{"formula": "TaPt", "sg": "Pm3̄m, #221", "xc": "GAM", "volume [Å³ per atom]": 17.1}